{"formula": "BeCu2GeS4", "sg": "I-4, #82", "case": "-1% biaxial strain in the (001) plane", "xc": "DFT (PBEsol)", "calculated energy band gap [eV]": 0.96}
{"formula": "AsSe2", "sg": "C2, #5", "xc": "HSE06+D3", "calculated energy band gap [eV]": 1.91}
{"formula": "RuIr", "sg": "Pmma, #51", "xc": "DFT-LDA", "DOS near EF (about ±0.2 eV) [states/eV per atom]": 0.930, "Fermi velocity averaged over the Fermi surface [10⁵ m/s]": 4.901}
{"formula": "TaNb2N3", "sg": "Immm, #71", "xc": "r2SCAN meta-GGA", "DOS near EF (about ±0.2 eV) [states/eV per atom]": 0.446}
{"formula": "lead diselenide (PbSe2)", "sg": "Pbcn, #60", "xc": "DFT (PBEsol)", "enthalpy of formation [eV per atom]": -0.25}
{"formula": "CoCuP", "sg": "F-43m, #216", "xc": "PET-OMat-S (machine-learned potential)", "longitudinal wave velocity of the polycrystalline aggregate [km/s]": 5.735, "S-wave velocity of the polycrystalline material [km/s]": 2.630, "Debye temperature from elastic wave velocities [K]": 381.1}
{"formula": "CrCo5", "sg": "P4/mmm, #123", "xc": "MEAM (force field)", "Debye temperature from elastic wave velocities [K]": 430.9}
{"formula": "La2Li3AlPb4", "sg": "P-4m2", "xc": "HSE06 hybrid DFT", "remark": "doubtful: it includes the strain energy of another functional's geometry", "enthalpy of formation [eV per atom]": -0.55}